DFT results

MgAl2Se4 in P-3m1 was studied in DFT-r2SCAN, where its mass that the first step gives off as Se equals 60.1 %.